MgHgSi<sub>2</sub>P<sub>4</sub> in I-4, no. 82 by DFT-PBEsol => lattice constant a 5.649 Å, lattice constant c 10.41 Å, density ρ 4.048 g/cm3, ⟨d<sub>NN</sub>⟩ 2.322 Å
MnPt<sub>5</sub>Ga<sub>4</sub> intermetallic in P4/mmm, no. 123 by MACE-MPA-0 (machine-learned potential) (remark: without LO-TO splitting) => ω<sub>max</sub>(Γ) 224 cm^-1
C2H12F6N6Ti in C2/m by rVV10 (remark: doubtful) => harmonic mean of the directional hole effective masses 2.285 mₑ
ScNiAl<sub>2</sub> intermetallic in Cmcm, no. 63, under uniaxial strain of +3.6% in the [100] direction by PET-OMAD-S (machine-learned potential) => V/N 16 Å³/atom
manganese nitride Mn<sub>4</sub>N in Pm-3m, no. 221 by DFT-r2SCAN (remark: doubtful) => orbital part of the moment on the most strongly magnetic element 0.002 μ_B
Ir<sub>5</sub>CoAl<sub>4</sub> intermetallic in P4/mmm, no. 123, under biaxial strain of -1% in the (001) plane by MACE-MPA-0 (machine-learned potential) => V/N 13 Å³/atom
In<sub>4</sub>Al<sub>2</sub>N<sub>3</sub>P<sub>3</sub> in P3m1, no. 156 by DFT-r2SCAN => V/N 19 Å³/atom
Co2Pt4AuNi in P4mm by DFT-r2SCAN => net magnetic moment μ 0.8 Bohr magnetons per atom
CsPH in P1, no. 1 by DFT-r2SCAN => harmonic mean of the directional hole effective masses 2.738 mₑ, Voigt–Reuss–Hill shear modulus 3.02 GPa, Hill-averaged Young's modulus 8.24 GPa, ν<sub>VRH</sub> 0.366, v<sub>L</sub> (polycrystal) 2.260 km s⁻¹
MnZn<sub>2</sub> intermetallic in Pmn2<sub>1</sub>, no. 31 by BEEF-vdW => electronic density of states near the Fermi level (within about 0.4 eV) 0.638 states/eV per atom, largest on-site spin moment 2.994 μ_B
Mn<sub>2</sub>Al intermetallic in I4/mmm, no. 139, (110) plane strained biaxially by +1%, remaining dimensions unchanged by optPBE-vdW => electronic density of states near the Fermi level (within about 0.2 eV) 0.990 states/eV per atom, average v<sub>F</sub> 2.008 10⁵ m/s, energy relative to the unstrained structure 3.334 meV atom⁻¹, mean in-plane normal stress in the tension-positive convention 4.558 GPa
VRu3 in Pm-3m, on the lattice of VCo3 by DFT-r2SCAN => electronic density of states near the Fermi level (within about 0.2 eV) 0.768 states/eV per atom, average v<sub>F</sub> 6.432 10⁵ m/s